Computed values

## ScSb3S6 [R-3, #148], carriers: electrons, level: amset-hse06, length: 25, thickness: 8, oxide: 2, gates: 2, supply: 1.5, off: -16, permittivity: 34.1
a transistor's simulation (drift-diffusion, with an input set by hand) results
remark: with a chosen input; with a gap too narrow to bar tunnelling
on-current of the n-type transistor: 83 μA/μm
subthreshold swing of the n-type transistor: 87 mV per decade
drain-induced barrier lowering of the n-type transistor: 174 mV/V